Crystal; Space group; Theory; Result
AgPd5As; P4/mmm, No. 123; r²SCAN; "mean Bader atomic volume of palladium 16.5 Å^3; mean Bader atomic volume of silver 15.5 Å^3; mean Bader atomic volume of arsenic 13.7 Å^3"
MgSc3O; Cm, No. 8; r²SCAN; "mean Bader atomic volume of scandium 20.4 Å^3; mean Bader atomic volume of magnesium 13.2 Å^3; mean Bader atomic volume of oxygen 13.2 Å^3"
InPdDy; P-62m, No. 189; r²SCAN; "mean Bader atomic volume of dysprosium 17.2 Å^3; mean Bader atomic volume of palladium 24.3 Å^3; mean Bader atomic volume of indium 23.1 Å^3"
Y6TeS12; R-3; r²SCAN; "mean Bader atomic volume of yttrium 14.7 Å^3; mean Bader atomic volume of tellurium 17.9 Å^3; mean Bader atomic volume of sulfur 29.0 Å^3"
AgHg2I5; P1; r2SCAN+rVV10; "mean Bader atomic volume of silver 24.7 Å^3; mean Bader atomic volume of mercury 26.6 Å^3; mean Bader atomic volume of iodine 46.1 Å^3"
C12H10Cl2N2O6; P-1; r2SCAN+rVV10; "mean Bader atomic volume of carbon 7.6 Å^3; mean Bader atomic volume of hydrogen 4.2 Å^3; mean Bader atomic volume of oxygen 15.8 Å^3; mean Bader atomic volume of nitrogen 12.9 Å^3; mean Bader atomic volume of chlorine 26.2 Å^3"
Sc5Mg2Co2Pd; P4/mbm; r²SCAN; "mean Bader atomic volume of scandium 13.4 Å^3; mean Bader atomic volume of magnesium 15.6 Å^3; mean Bader atomic volume of cobalt 32.7 Å^3; mean Bader atomic volume of palladium 31.8 Å^3"
CrF4; P21/c; r2SCAN+U+rVV10; "mean Bader atomic volume of chromium 6.5 Å^3; mean Bader atomic volume of fluorine 12.8 Å^3"
Ti11Co4Al9; Cmmm; r²SCAN; "mean Bader atomic volume of titanium 11.7 Å^3; mean Bader atomic volume of cobalt 19.4 Å^3; mean Bader atomic volume of aluminum 17.3 Å^3"
ordered ScMg1.5Zn1.5; R3m, No. 160; r²SCAN; "mean Bader atomic volume of scandium 13.5 Å^3; mean Bader atomic volume of magnesium 8.3 Å^3; mean Bader atomic volume of zinc 32.2 Å^3"
MnHf4P6O24; R-3, No. 148; r2SCAN+U; "mean Bader atomic volume of manganese 12.3 Å^3; mean Bader atomic volume of hafnium 10.0 Å^3; mean Bader atomic volume of phosphorus 2.8 Å^3; mean Bader atomic volume of oxygen 16.7 Å^3"
Al5Pt3Sr; Cmcm, No. 63; r²SCAN; "mean Bader atomic volume of strontium 19.6 Å^3; mean Bader atomic volume of platinum 37.1 Å^3; mean Bader atomic volume of aluminum 7.5 Å^3"
AgLaCaS3; Cmcm, No. 63; r²SCAN; "mean Bader atomic volume of silver 19.5 Å^3; mean Bader atomic volume of calcium 14.7 Å^3; mean Bader atomic volume of lanthanum 20.6 Å^3; mean Bader atomic volume of sulfur 29.6 Å^3"
Pt4Sc3; R-3, No. 148; r²SCAN; "mean Bader atomic volume of scandium 9.9 Å^3; mean Bader atomic volume of platinum 23.1 Å^3"
Ge2Nb2O7; P21, No. 4; r²SCAN; "mean Bader atomic volume of germanium 16.9 Å^3; mean Bader atomic volume of niobium 9.5 Å^3; mean Bader atomic volume of oxygen 14.0 Å^3"
ordered Rb0.5K1.5CrO4; P-3m1, No. 164; r²SCAN; "mean Bader atomic volume of rubidium 25.9 Å^3; mean Bader atomic volume of potassium 21.2 Å^3; mean Bader atomic volume of chromium 7.3 Å^3; mean Bader atomic volume of oxygen 18.8 Å^3"
Pt2Zr2Ge; P4/mbm, No. 127; r²SCAN; "mean Bader atomic volume of zirconium 13.2 Å^3; mean Bader atomic volume of platinum 23.0 Å^3; mean Bader atomic volume of germanium 21.3 Å^3"
TiCr2FeO6; P1, No. 1; r2SCAN+U; "mean Bader atomic volume of iron 9.3 Å^3; mean Bader atomic volume of chromium 7.7 Å^3; mean Bader atomic volume of titanium 7.0 Å^3; mean Bader atomic volume of oxygen 11.6 Å^3"
PtNi2V; I-4m2, No. 119; r²SCAN; "mean Bader atomic volume of vanadium 9.0 Å^3; mean Bader atomic volume of nickel 11.1 Å^3; mean Bader atomic volume of platinum 17.6 Å^3"
AgCuZr; P-6m2, No. 187; r²SCAN; "mean Bader atomic volume of zirconium 15.2 Å^3; mean Bader atomic volume of copper 16.0 Å^3; mean Bader atomic volume of silver 19.5 Å^3"
zinc-blende CdSe; F-43m, No. 216; r2SCAN+rVV10; "mean Bader atomic volume of cadmium 22.2 Å^3; mean Bader atomic volume of selenium 34.6 Å^3"
Rh7La2; R-3m, No. 166; r²SCAN; "mean Bader atomic volume of lanthanum 19.8 Å^3; mean Bader atomic volume of rhodium 17.3 Å^3"
Pd2Ag4Au3; C2/m; r²SCAN; "mean Bader atomic volume of palladium 16.4 Å^3; mean Bader atomic volume of silver 15.6 Å^3; mean Bader atomic volume of gold 18.6 Å^3"
Rb2Ce3S6; C2/m; r2SCAN+rVV10; "mean Bader atomic volume of rubidium 29.1 Å^3; mean Bader atomic volume of cerium 19.8 Å^3; mean Bader atomic volume of sulfur 35.1 Å^3"
PdSrSb; P-6m2, No. 187; r2SCAN+rVV10; "mean Bader atomic volume of strontium 19.7 Å^3; mean Bader atomic volume of palladium 27.4 Å^3; mean Bader atomic volume of antimony 33.2 Å^3"
ZrNa2SiO5; P21/c, No. 14; r²SCAN; "mean Bader atomic volume of sodium 8.7 Å^3; mean Bader atomic volume of zirconium 10.1 Å^3; mean Bader atomic volume of silicon 2.8 Å^3; mean Bader atomic volume of oxygen 16.5 Å^3"
PtSmAs; P63/mmc, No. 194; r²SCAN; "mean Bader atomic volume of samarium 17.7 Å^3; mean Bader atomic volume of platinum 23.9 Å^3; mean Bader atomic volume of arsenic 21.3 Å^3"
LiSn3SbP6O24; R3, No. 146; r²SCAN; "mean Bader atomic volume of lithium 4.5 Å^3; mean Bader atomic volume of tin 9.4 Å^3; mean Bader atomic volume of antimony 8.4 Å^3; mean Bader atomic volume of phosphorus 2.7 Å^3; mean Bader atomic volume of oxygen 16.1 Å^3"
Al2AsS4; P4/nnc, No. 126; r²SCAN; "mean Bader atomic volume of aluminum 5.2 Å^3; mean Bader atomic volume of arsenic 20.8 Å^3; mean Bader atomic volume of sulfur 30.6 Å^3"
ScPtGe; Pnma; r²SCAN; "mean Bader atomic volume of scandium 10.9 Å^3; mean Bader atomic volume of platinum 24.5 Å^3; mean Bader atomic volume of germanium 16.6 Å^3"
CeBrCl2; P21/m, No. 11; r2SCAN+U; "mean Bader atomic volume of cerium 19.4 Å^3; mean Bader atomic volume of bromine 33.9 Å^3; mean Bader atomic volume of chlorine 27.3 Å^3"
Bi2Sr5OS; P4/mmm, No. 123; r2SCAN+rVV10; "mean Bader atomic volume of strontium 20.6 Å^3; mean Bader atomic volume of bismuth 56.7 Å^3; mean Bader atomic volume of oxygen 17.1 Å^3; mean Bader atomic volume of sulfur 46.1 Å^3"